{"compound": "Th10Sn7", "space_group": "P-31m", "system": "(10-11) surface", "method": "DFT-PBE", "surface energy γ [J m-2]": 1.11}
{"compound": "Ni2BaAs2(001) slab", "space_group": "P4/mmm", "system": "another cut", "method": "DFT (r2SCAN)", "surface energy γ [J m-2]": 1.03}
{"compound": "AcGaGe", "space_group": "Imma", "system": "(112) surface", "method": "DFT (r2SCAN)", "surface energy γ [J m-2]": 0.82}
{"compound": "InRh3Ba2(10-11) slab", "space_group": "R-3m", "method": "DFT (r2SCAN)", "surface energy γ [J m-2]": 0.70}
{"compound": "YbCs2I2Br2(201) slab", "space_group": "Cmmm", "method": "r2SCAN+rVV10", "surface energy γ [J m-2]": 0.21}
{"compound": "RhBa(221) slab", "space_group": "Pm-3m", "method": "DFT-PBE", "surface energy γ [J m-2]": 0.08}
{"compound": "TiSb2(211) slab", "space_group": "I4/mcm", "method": "DFT-PBE", "surface energy γ [J m-2]": 0.90}
{"compound": "Mo3ZnS4(01-1) slab", "space_group": "P1", "method": "r2SCAN+rVV10", "surface energy γ [J m-2]": 0.80}
{"compound": "AcPaO4", "space_group": "Cmc21", "system": "(111) surface", "method": "r2SCAN+rVV10", "surface energy γ [J m-2]": 1.24}
{"compound": "Pt2La2Ca(111) slab", "space_group": "Cmmm", "method": "r2SCAN+rVV10", "surface energy γ [J m-2]": 0.92}
{"compound": "Ba2CuNiN2", "space_group": "Pmmm", "system": "(010) surface, no spin", "method": "DFT (r2SCAN)", "surface energy γ [J m-2]": 0.57}
{"compound": "IrB2", "space_group": "I4/mmm", "system": "(101) surface", "method": "r2SCAN+rVV10", "surface energy γ [J m-2]": 1.38}
{"compound": "Ni2KAs2(001) slab", "space_group": "I4/mmm", "system": "another cut, no spin", "method": "DFT-PBE", "surface energy γ [J m-2]": 0.48}
{"compound": "SbO5P(110) slab", "space_group": "C2/c", "method": "r2SCAN+rVV10", "surface energy γ [J m-2]": 1.18}
{"compound": "InTeBr(100) slab", "space_group": "P21/c", "method": "r2SCAN+rVV10", "surface energy γ [J m-2]": 0.11}
{"compound": "Hf2S(10-13) slab", "space_group": "P63/mmc", "method": "DFT (r2SCAN)", "surface energy γ [J m-2]": 1.54}
{"compound": "RhLu(211) slab", "space_group": "Pm-3m", "method": "r2SCAN+rVV10", "surface energy γ [J m-2]": 2.02}
{"compound": "SrLa4Y5", "space_group": "P-6m2", "system": "(0001) surface", "method": "DFT-PBE", "surface energy γ [J m-2]": 0.53}
{"compound": "HfTlTeSe(0001) slab", "space_group": "P3m1", "method": "r2SCAN+rVV10", "surface energy γ [J m-2]": 0.29}
{"compound": "Heusler Ni2TiGa", "space_group": "Fm-3m", "system": "(111) surface, no spin", "method": "DFT (r2SCAN)", "surface energy γ [J m-2]": 2.17}
{"compound": "SnPtLi2(110) slab", "space_group": "F-43m", "method": "DFT (r2SCAN)", "surface energy γ [J m-2]": 0.89}
{"compound": "AuCa2Si(013) slab", "space_group": "Amm2", "method": "DFT (r2SCAN)", "surface energy γ [J m-2]": 0.78}
{"compound": "BaSrPdAg", "space_group": "F-43m", "system": "(110) surface", "method": "r2SCAN+rVV10", "surface energy γ [J m-2]": 0.61}
{"compound": "PtAl12", "space_group": "Cmmm", "system": "(061) surface", "method": "DFT (r2SCAN)", "surface energy γ [J m-2]": 1.02}
{"compound": "AcPd", "space_group": "Cmcm", "system": "(010) surface", "method": "r2SCAN+rVV10", "surface energy γ [J m-2]": 0.85}
{"compound": "Sc2Po3", "space_group": "R-3m", "system": "(0001) surface", "method": "r2SCAN+rVV10", "surface energy γ [J m-2]": 0.16}
{"compound": "Pa(211) slab", "space_group": "Fm-3m", "method": "DFT (r2SCAN)", "surface energy γ [J m-2]": 1.81}
{"compound": "TiP2(011) slab", "space_group": "Pnma", "method": "DFT (r2SCAN)", "surface energy γ [J m-2]": 1.20}
{"compound": "Co4W2K3As6(103) slab", "space_group": "Immm", "method": "DFT (r2SCAN)", "surface energy γ [J m-2]": 0.65}
{"compound": "HgOsY2(100) slab", "space_group": "Fm-3m", "method": "r2SCAN+rVV10", "surface energy γ [J m-2]": 1.79}
{"compound": "ZrGa", "space_group": "I41/amd", "system": "(110) surface", "method": "DFT (r2SCAN)", "surface energy γ [J m-2]": 1.75}
{"compound": "Pd2YCa(311) slab", "space_group": "Fm-3m", "method": "DFT-PBE", "surface energy γ [J m-2]": 1.07}